PBEsol gives the GePbCSn (11-20) surface (space group P3m1, #156) (4.0 Å film) a calculated lowest direct bandgap of 0.494 eV. PBEsol predicts that the (100) surface of FeTeSe (space group Pmn21) (9.4 Å film) (remark: doubtful) has a calculated VBM–CBM gap of 0.00 eV. PBE+D3(BJ) predicts that a freestanding sheet of ReMoS4 (space group Pm, #6) (1 layer) has a work function φ of 4.47 eV. PBE predicts that SnZnCu (space group Fmmm, #69) has a DOS within ~0.2 eV of EF of 0.293 states/eV per atom. WC gives Fe3VTi2 (space group P-3m1, #164) a total magnetic moment per atom of 0.09 μ_B/atom. When bulk PbS (rocksalt, Fm-3m) is measured, the smallest direct gap is 0.41 eV (300 K, direct). r2SCAN gives the lead monosulfide (11-20) surface (space group P6_3mc, #186) (4.1 Å film) a calculated lowest direct bandgap of 2.318 eV. PBEsol predicts that a neutral Ga antisite on the Mn site (Ga_Mn) in Ga4Mn (space group Im-3m, #229) (30-atom cell, Mn-rich) (remark: doubtful) has a formation energy of 3.92 eV. MACE-MPA-0 (machine-learned potential) gives a neutral vacant Cu site (Va_Cu) in Al7Cu (space group R-3m, #166) (32-atom cell, Al-rich) a formation energy of 0.58 eV.